FeNi9Cu2 (P4/mmm) (-2.4% uniaxial strain along [001]) was studied in mTASK, where its density of states within about 0.4 eV of the Fermi energy equals 0.838 states/eV per atom, its spin polarization P close to the Fermi level equals -67.41 % and its max. atomic spin moment m$_s$ equals 3.310 μB. Within DFT-r2SCAN, Ti$_4$Co$_2$AgIn$_4$ (P2/m, monoclinic) (under biaxial strain of +1.2% in the (001) plane) (remark: doubtful: the average over energy may be far from the value at the Fermi level itself, and can even change the other way) is found to have a density of states within about 0.4 eV of the Fermi energy of 0.654 states/eV per atom. Within DFT-HSE06, Ni$_2$AgCuIn$_8$ (P422, tetragonal) is found to have a density of states within about 0.4 eV of the Fermi energy of 0.369 states/eV per atom. Within DFT-PBEsol, Ti8Ru3Ag (P4/mmm) is found to have a density of states within about 0.4 eV of the Fermi energy of 0.902 states/eV per atom, a Hill-averaged shear modulus G$_H$ of 79.91 GPa, a polycrystalline Young's modulus (Hill) of 205.4 GPa, an elastic constant C$_{11}$ of 307.5 GPa, an elastic constant C$_{12}$ of 86.27 GPa and an elastic constant C$_{13}$ of 111.2 GPa. Within DFT-PBEsol, Pd$_3$Te$_8$ (R$\bar{3}$, rhombohedral) is found to have a density of states within about 0.4 eV of the Fermi energy of 0.504 states/eV per atom. Within DFT (LDA), LuFeSi (Pnma, orthorhombic) is found to have a density of states within about 0.4 eV of the Fermi energy of 1.010 states/eV per atom. Within r²SCAN+D3(BJ), TiNb$_3$S$_4$Se$_4$ (P3m1, trigonal) (pressurized to 1.5 GPa) (remark: doubtful) is found to have a density of states within about 0.4 eV of the Fermi energy of 0.362 states/eV per atom. Within DFT-r2SCAN, SrRh$_2$SiGe (Cm, monoclinic) is found to have a density of states within about 0.4 eV of the Fermi energy of 0.316 states/eV per atom. Y$_4$GeSe$_3$ (P2/c, monoclinic) (in the unit cell of Sc$_4$GeSe$_3$) was studied in DFT-r2SCAN, where its density of states within about 0.4 eV of the Fermi energy equals 0.282 states/eV per atom. Within DFT-r2SCAN, Ti5CrMn6 (Immm) (at 5 GPa) is found to have a density of states within about 0.4 eV of the Fermi energy of 0.908 states/eV per atom. UCo$_6$Ge$_6$ (P6/mmm, hexagonal) (+1.6% strain applied along the [11$\bar{2}$0] axis) was studied in DFT-PBEsol (remark: doubtful), where its density of states within about 0.4 eV of the Fermi energy equals 1.006 states/eV per atom. Pt$_6$HfGe$_4$ (P$\bar{6}$m2, hexagonal) was studied in DFT-PBEsol, where its density of states within about 0.4 eV of the Fermi energy equals 0.337 states/eV per atom, its Hill-averaged shear modulus G$_H$ equals 35.10 GPa, its polycrystalline Young's modulus (Hill) equals 98.77 GPa, its elastic constant C$_{11}$ equals 211.6 GPa, its elastic constant C$_{12}$ equals 135.0 GPa and its elastic constant C$_{13}$ equals 176.8 GPa. Within DFT-HSE06, Ir$_2$Pd$_2$CoNi$_3$Si$_4$ (Amm2, orthorhombic) is found to have a density of states within about 0.4 eV of the Fermi energy of 0.338 states/eV per atom. PtCu15 (P-6m2) was studied in r²SCAN+SOC, where its density of states within about 0.4 eV of the Fermi energy equals 0.344 states/eV per atom. Within optB86b-vdW, CaMg$_5$AlGa (C2/c, monoclinic) is found to have a density of states within about 0.4 eV of the Fermi energy of 0.398 states/eV per atom. Within DFT-PBEsol, Mo5Ge3 (I4/mcm) (+1.5% uniaxial strain along [001]) is found to have a density of states within about 0.4 eV of the Fermi energy of 0.698 states/eV per atom, an E$_{strain}$ of 3.098 meV atom⁻¹ and a longitudinal stress in uniaxial tension (+) or compression (−) of 4.320 GPa. Within DFT-HSE06, ZrB$_{12}$ (Fm$\bar{3}$m, cubic) (under biaxial strain of +1% in the (001) plane) is found to have a density of states within about 0.4 eV of the Fermi energy of 0.087 states/eV per atom, an E$_{strain}$ of 2.640 meV atom⁻¹ and an average in-plane normal stress (+ tensile, − compressive) of 5.429 GPa. Hf4Zr4Mo3WIr4 (P-43m) (-1.5% biaxial strain in the (001) plane) was studied in DFT-HSE06, where its density of states within about 0.4 eV of the Fermi energy equals 0.609 states/eV per atom, its E$_{strain}$ equals 10.36 meV atom⁻¹ and its average in-plane normal stress (+ tensile, − compressive) equals -6.529 GPa. Within DFT-PBEsol, Nb$_7$Ni (R$\bar{3}$m, rhombohedral) (+0.5% strain applied along the [11$\bar{2}$0] axis) is found to have a density of states within about 0.4 eV of the Fermi energy of 0.970 states/eV per atom, an E$_{strain}$ of 0.215 meV atom⁻¹ and a longitudinal stress in uniaxial tension (+) or compression (−) of 0.706 GPa. RhCo$_2$Ni$_8$ (C2/m, monoclinic) (under biaxial strain of -2.4% in the (010) plane) was studied in vdW-DF-cx, where its density of states within about 0.4 eV of the Fermi energy equals 1.343 states/eV per atom, its spin polarization P close to the Fermi level equals -50.64 % and its max. atomic spin moment m$_s$ equals 1.649 μB. Hf$_2$Zr$_2$RuRh$_3$ (Cm, monoclinic) was studied in DFT-PBEsol, where its density of states within about 0.4 eV of the Fermi energy equals 0.499 states/eV per atom and its energy relative to the Amm2 ordering with 40% unlike pairs equals 14.46 meV atom⁻¹. GdCoAl$_4$ (Cmcm, orthorhombic) was studied in DFT-r2SCAN, where its density of states within about 0.4 eV of the Fermi energy equals 0.370 states/eV per atom, its spin polarization P close to the Fermi level equals -1.41 % and its max. atomic spin moment m$_s$ equals 6.826 μB. Within HISS, NiTi (P-3) (+3.38% shear strain between [0001] and [1-100]) is found to have a density of states within about 0.4 eV of the Fermi energy of 0.610 states/eV per atom. Within DFT-PBEsol, ZrCu$_2$Ni$_2$In (P$\bar{4}$m2, tetragonal) (in the unit cell of YCu$_2$Ni$_2$In) (remark: doubtful: the average over energy may be far from the value at the Fermi level itself, and can even change the other way) is found to have a density of states within about 0.4 eV of the Fermi energy of 0.665 states/eV per atom.